Simulation summary

Mg7In in C2/m, monoclinic, Zn-on-In substitution, sublattice concentration 1/4 / r²SCAN+SOC / density of states within about 0.4 eV of the Fermi energy: 0.382 states/eV per atom
Ca3ZrTa3N8 in R-3m, rhombohedral, neutral Ta-site vacancy, cell size N_atoms = 30 / HISS / density of states within about 0.4 eV of the Fermi energy: 0.163 states/eV per atom
W3MoC2 in P2/m / SOGGA / density of states within about 0.4 eV of the Fermi energy: 0.514 states/eV per atom
CrB-type MnB / HSE06 hybrid DFT / density of states within about 0.4 eV of the Fermi energy: 0.264 states/eV per atom / DOS spin polarization near EF: -23.49 % / largest local magnetic moment (spin contribution): 3.197 μ_B
LaRhCuZn in R3m, rhombohedral, neutral Rh antisite on the La site, cell size N_atoms = 32 / r2SCAN meta-GGA / density of states within about 0.4 eV of the Fermi energy: 0.482 states/eV per atom
CuPt-ordered In0.5Ga0.5Sb / rev-vdW-DF2 / density of states within about 0.4 eV of the Fermi energy: 0.061 states/eV per atom
IrPt11Pd8Si10 in C2, monoclinic / OFR2 / density of states within about 0.4 eV of the Fermi energy: 0.379 states/eV per atom
AuIn2 in Fm-3m, Mn substituting for In, 1 in 16 / DFT-LDA / density of states within about 0.4 eV of the Fermi energy: 0.370 states/eV per atom / DOS spin polarization near EF: -7.26 % / net magnetic moment of the simulation cell (spin only): 4.317 μ_B / largest local magnetic moment (spin contribution): 4.286 μ_B
LaNi6Cu6 in C2/m, monoclinic, Co-on-Ni substitution (12-fold site), sublattice concentration 1/12 / DFT-LDA / density of states within about 0.4 eV of the Fermi energy: 0.904 states/eV per atom / DOS spin polarization near EF: -12.48 % / largest local magnetic moment (spin contribution): 1.063 μ_B
TiTaRu6 in P4/mmm, tetragonal, neutral Ru antisite on the Ta site, cell size N_atoms = 32 / r2SCAN meta-GGA / density of states within about 0.4 eV of the Fermi energy: 1.081 states/eV per atom
Ru in Fm-3m / r²SCAN+rVV10 / density of states within about 0.4 eV of the Fermi energy: 1.002 states/eV per atom
Y4C2Te in P21/m, neutral Y vacancy (14-fold site), 28-atom cell / r2SCAN meta-GGA / density of states within about 0.4 eV of the Fermi energy: 0.421 states/eV per atom
pyrochlore Mn2Sb2O7, neutral Sb antisite on the Mn site, cell size N_atoms = 44 / DFT-LDA (remark: not the ground state) / density of states within about 0.4 eV of the Fermi energy: 0.063 states/eV per atom / DOS spin polarization near EF: 12.22 % / net magnetic moment of the simulation cell (spin only): 34.89 μ_B / largest local magnetic moment (spin contribution): 4.860 μ_B
MgHf2In3 in Cmmm, orthorhombic / rev-vdW-DF2 / density of states within about 0.4 eV of the Fermi energy: 0.382 states/eV per atom
YZr3N4 in Pm-3m, cubic, Hf-on-Zr substitution, sublattice concentration 1/12 / r²SCAN+SOC / density of states within about 0.4 eV of the Fermi energy: 0.282 states/eV per atom
La8Ru3Pt2 in P-1, triclinic / r2SCAN meta-GGA / density of states within about 0.4 eV of the Fermi energy: 0.671 states/eV per atom
MgB in R-3m, rhombohedral / GGA-PBEsol / density of states within about 0.4 eV of the Fermi energy: 0.225 states/eV per atom
SrNi2Si2N in I4/mmm, La substituting for Sr, 1 in 5 / HSE06 hybrid DFT / density of states within about 0.4 eV of the Fermi energy: 0.256 states/eV per atom
Y4ZnGa3 in Pmm2, Sn substituting for Ga (site 3 of 3), 1 in 12 / r2SCAN meta-GGA / density of states within about 0.4 eV of the Fermi energy: 0.800 states/eV per atom
Sc2Pd2Pb in P4/mbm / MS-PBEl / density of states within about 0.4 eV of the Fermi energy: 0.518 states/eV per atom
V3RhAu in I4mm, Mn substituting for Rh, 1 in 5 / r2SCAN meta-GGA (remark: doubtful) / density of states within about 0.4 eV of the Fermi energy: 0.835 states/eV per atom / DOS spin polarization near EF: -4.12 % / net magnetic moment of the simulation cell (spin only): 4.545 μ_B / largest local magnetic moment (spin contribution): 3.863 μ_B
Rh2Pt in Pnma, orthorhombic / DFT-LDA / density of states within about 0.4 eV of the Fermi energy: 1.563 states/eV per atom
MgIrNiGa in F-43m, cubic, Ca-on-Mg substitution, 12.5% Ca substitution / BLYP / density of states within about 0.4 eV of the Fermi energy: 0.398 states/eV per atom
NiAuCu2Zn4 in R-3m, rhombohedral, neutral Zn-site vacancy (next to 3 Au, 4 Cu, 1 Ni and 6 Zn), cell size N_atoms = 32 / HSE06 hybrid DFT / density of states within about 0.4 eV of the Fermi energy: 0.244 states/eV per atom